Calculated properties

formula & space group & case & functional & remark & result \\
\hline
TaNiAs & Pnma & axes b < a < c & r2SCAN meta-GGA & - & unit-cell parameter a 6.302 Å; b lattice parameter 3.664 Å; c 7.290 Å \\
layered hexagonal (held flat) Al0.67Sc0.33N with B on 8.33% of the cation sites & - & clamped to the wurtzite phase's (0001) plane at 0% biaxial strain, one quasi-random Al28Sc16B4N48 cell & DFT-LDA & not checked against measurements & a lattice parameter 3.229 Å; lattice parameter c 4.501 Å \\
layered hexagonal (held flat) Al0.83Sc0.17N with Gd on 12.5% of the cation sites & - & stress-free, one quasi-random Al34Sc8Gd6N48 cell & r2SCAN meta-GGA & not checked against measurements & a lattice parameter 3.458 Å; lattice parameter c 4.393 Å \\
Mg-doped layered hexagonal ZnO (33.3% of cation sites, layers held flat) & - & stress-free, one quasi-random Zn32Mg16O48 cell & r2SCAN meta-GGA & not checked against measurements & a lattice parameter 3.448 Å; lattice parameter c 4.349 Å \\